Calculated properties

| Compound | Space group | Case | Functional | Remark | Result |
|---|---|---|---|---|---|
| Ru5Rh | P-6m2 | (11-20) surface, 8.1 Å film | DFT-PBEsol | - | density of states within about 0.2 eV of the Fermi level 1.469 states/eV per atom |
| tetragonal Ir2V | I4_1/amd | (101) surface, 3.7 Å thin film | vdW-DF2 | - | density of states within about 0.2 eV of the Fermi level 0.893 states/eV per atom; largest spin moment on one atom 0.000 μB |
| monoclinic Al6Co2Ni3Ru | P2/m | (100) surface, 18.1 Å thin film | DFT-HSE06 | - | density of states within about 0.2 eV of the Fermi level 0.239 states/eV per atom; spin polarisation near the Fermi level 10.75 %; largest spin moment on one atom 1.717 μB |
| tetragonal Ge4MoW | P4/mmm | - | DFT (LDA) | - | density of states within about 0.2 eV of the Fermi level 0.275 states/eV per atom |
| tetragonal MgPt4Sc5 | P4/mmm | (101) surface, 9.8 Å thin film | DFT-HSE06 | - | density of states within about 0.2 eV of the Fermi level 0.551 states/eV per atom |
| monoclinic PdPtTe4 | C2/m | (110) surface, 7.9 Å thin film | DFT-PBEsol | - | density of states within about 0.2 eV of the Fermi level 0.473 states/eV per atom |
| orthorhombic Fe3N2 | Pnma | (001) surface, 16.5 Å thin film | DFT-HSE06 | - | density of states within about 0.2 eV of the Fermi level 0.111 states/eV per atom; spin polarisation near the Fermi level -55.42 %; largest spin moment on one atom 3.610 μB |
| tetragonal CaSr4Zn | P4/mmm | - | WC | - | density of states within about 0.2 eV of the Fermi level 1.139 states/eV per atom |
| orthorhombic C3Si2W | Imm2 | (010) surface, 9.6 Å thin film | BLYP | - | density of states within about 0.2 eV of the Fermi level 0.272 states/eV per atom |
| trigonal Ag2BaCaZn2 | P-3m1 | (11-20) surface, 9.3 Å thin film | DFT (LDA) | - | density of states within about 0.2 eV of the Fermi level 0.602 states/eV per atom |
| orthorhombic Al4Ga2La | Cmmm | (100) surface, 6.3 Å thin film | r²SCAN+SOC | doubtful | density of states within about 0.2 eV of the Fermi level 0.482 states/eV per atom |
| tetragonal RhW | P4/mmm | (110) surface, 11.6 Å thin film | WC | - | density of states within about 0.2 eV of the Fermi level 0.799 states/eV per atom |